DFT results

PET-OMat-S (machine-learned potential) predicts that LaLuSi2 (space group Amm2, no. 38) has a bulk modulus B of 79 GPa.

MACE-MPA-0+D3(BJ) (machine-learned potential) gives RbLiTeBr4Cl2 (space group C2, no. 5) (in the CsLiTeBr4Cl2 lattice) a bulk modulus B of 8 GPa.